First-principles data

Formula; Space group; Method; Log moment slope with log volume; Hydrostatic bulk modulus [GPa]
YCoIn; C2/m, No. 12; r²SCAN; 1.01; 77.8
SrCo2Ga; P63/mmc; r²SCAN; 0.70; 68.9
ZrCoIrAl; F-43m; r²SCAN; 1.09; 187
Ba2Sr6Mg; Immm, No. 71; r²SCAN; -0.05; 11.2
MnN2Se2; C2/m, No. 12; r²SCAN+rVV10; 0.24; 12.3
Ti5ZnBi2; I4/mcm, No. 140; r²SCAN; 6.24; 101
MnRu4Ga3; I4/mmm, No. 139; r²SCAN; 1.72; 223
FePtAl; Cmcm; r²SCAN; 0.48; 185